First-principles data

W3MoS4Se4 [Pmm2], +2% biaxial strain in the (010) plane, other dimensions held
functional: PBE+D3(BJ)
mean distance to the nearest neighbour: 2.483 Å
shortest distance from W to its first shell of neighbours: 2.436 Å
longest distance from W to its first shell of neighbours: 2.534 Å

TiNbAlC [#164], ε = -4.5% along [0001], all other strain components zero
functional: r2SCAN
mean distance to the nearest neighbour: 2.286 Å
shortest distance from C to its first shell of neighbours: 2.088 Å
longest distance from C to its first shell of neighbours: 2.179 Å

NiAs-type RhBi, keeping the NiBi lattice
functional: PBE
mean distance to the nearest neighbour: 2.683 Å
mean distance from the Rh site to its 8 nearest neighbours: 2.713 Å

TaTe2, sheet
functional: PBEsol
mean distance to the nearest neighbour: 2.776 Å
height between the outermost atoms: 3.683 Å
lattice constant a: 3.599 Å
mean distance from the Te site to its 3 nearest neighbours: 2.776 Å

ordered SnGe1.5Si0.5N4 [#8], (001) in-plane biaxial strain of +1.5%, no out-of-plane cell relaxation
functional: PBEsol
mean distance to the nearest neighbour: 1.967 Å
shortest distance from N to its first shell of neighbours: 1.909 Å
longest distance from N to its first shell of neighbours: 2.148 Å

BaBi2 [#191], keeping the BaSb2 lattice
functional: PBE
mean distance to the nearest neighbour: 3.270 Å
mean distance from the Bi site to its 3 nearest neighbours: 2.999 Å

Fe2GaP [#4], (001) in-plane biaxial strain of +4.5%, no out-of-plane cell relaxation
functional: PBEsol
mean distance to the nearest neighbour: 2.267 Å
shortest distance from Ga to its first shell of neighbours: 2.424 Å
longest distance from Ga to its first shell of neighbours: 2.937 Å

MoSnS4 [#115], keeping the HfSnS4 lattice
functional: PBEsol
mean distance to the nearest neighbour: 2.570 Å
mean distance from the Mo site to its 4 nearest neighbours: 2.419 Å

TiWO5 [#31], (001) in-plane biaxial strain of +2.4%, no out-of-plane cell relaxation
functional: r2SCAN
mean distance to the nearest neighbour: 1.809 Å
shortest distance from O to its first shell of neighbours: 1.688 Å
longest distance from O to its first shell of neighbours: 2.037 Å

Hf2Zr2Ti3N7 [#160], (0001) in-plane biaxial strain of +1.5%, no out-of-plane cell relaxation
functional: LDA
mean distance to the nearest neighbour: 2.192 Å
shortest distance from Zr to its first shell of neighbours: 2.252 Å
longest distance from Zr to its first shell of neighbours: 2.263 Å

ruthenium diphosphide [#58], keeping the FeP2 lattice
functional: PBEsol
mean distance to the nearest neighbour: 2.152 Å
mean distance from the Ru site to its 6 nearest neighbours: 2.249 Å

NbMo2 [#164], +3% shear deformation between [1-100] and [0001]
functional: PBE
mean distance to the nearest neighbour: 2.753 Å
shortest distance from Mo to its first shell of neighbours: 2.748 Å
longest distance from Mo to its first shell of neighbours: 2.803 Å

AuAgSn3 [#5], +1.2% shear deformation between [001] and [010]
functional: PBEsol
mean distance to the nearest neighbour: 2.763 Å
shortest distance from Ag to its first shell of neighbours: 2.777 Å
longest distance from Ag to its first shell of neighbours: 3.143 Å

Sb2STe2, freestanding sheet, biaxial in-plane strain ε = +1.5%
functional: PBEsol
mean distance to the nearest neighbour: 2.899 Å
height between the outermost atoms: 6.987 Å
shortest distance from Sb to its first shell of neighbours: 2.703 Å
longest distance from Sb to its first shell of neighbours: 3.137 Å

marcasite-type copper diselenide, (001) in-plane biaxial strain of +1.6%, no out-of-plane cell relaxation
functional: PBEsol
mean distance to the nearest neighbour: 2.429 Å
shortest distance from Se to its first shell of neighbours: 2.372 Å
longest distance from Se to its first shell of neighbours: 2.573 Å

AgNbN2 [#166], keeping the NaNbN2 lattice
functional: r2SCAN
mean distance to the nearest neighbour: 2.195 Å
mean distance from the Ag site to its 6 nearest neighbours: 2.522 Å

PrMn3C2 [#191], keeping the PrRu3C2 lattice
functional: PBE
mean distance to the nearest neighbour: 2.271 Å
mean distance from the Mn site to its 4 nearest neighbours: 2.149 Å

ordered Ba0.5Ca0.5HfO3 [#123], keeping the SrCaHf2O6 lattice
functional: PBE
mean distance to the nearest neighbour: 2.228 Å
mean distance from the Ba site to its 12 nearest neighbours: 2.932 Å

YTaO4 [P21], +2.25% shear strain between [001] and [010]
functional: PBEsol
mean distance to the nearest neighbour: 2.036 Å
shortest distance from Ta to its first shell of neighbours: 1.968 Å
longest distance from Ta to its first shell of neighbours: 2.176 Å

Sn3S4Se2, sheet, on the lattice of Mo3S4Se2
functional: PBEsol
mean distance to the nearest neighbour: 2.475 Å
height between the outermost atoms: 6.521 Å
mean distance from the Sn site to its 6 nearest neighbours: 2.725 Å

Cu4Zn [#187], +1.8% shear deformation between [0001] and [11-20]
functional: PBE
mean distance to the nearest neighbour: 2.562 Å
shortest distance from Zn to its first shell of neighbours: 2.606 Å
longest distance from Zn to its first shell of neighbours: 2.648 Å

TiPtS4 [#156], keeping the SnPtS4 lattice
functional: PBE+D3(BJ)
mean distance to the nearest neighbour: 2.437 Å
mean distance from the Ti site to its 6 nearest neighbours: 2.471 Å

ordered ScTe0.5Se0.5 [#156], ε = -2.25% along [1-100], all other strain components zero
functional: PBE+D3(BJ)
mean distance to the nearest neighbour: 2.744 Å
shortest distance from Te to its first shell of neighbours: 2.782 Å
longest distance from Te to its first shell of neighbours: 2.906 Å

La2NiO4 [#69], (110) in-plane biaxial strain of +2.4%, no out-of-plane cell relaxation
functional: PBEsol
mean distance to the nearest neighbour: 2.153 Å
shortest distance from Ni to its first shell of neighbours: 1.936 Å
longest distance from Ni to its first shell of neighbours: 1.936 Å